We ran optB88-vdW on the Sr-Au compound SrAu5 in F-43m and found that its ΔEf is -0.46 eV/atom. We ran PET-MAD-S 1.6 (machine-learned potential) on the rubidium silver fluoride RbAgF5 in C2/m and found that its ΔEf is -1.70 eV/atom. When the Mg-La-Ag compound MgLa2Ag in Fm-3m is calculated with HSE06 hybrid DFT, the ΔEf is -0.16 eV/atom. We ran DFT (PBEsol) on CsAlC2S6 in R-3 and found that its ΔEf is -0.29 eV/atom.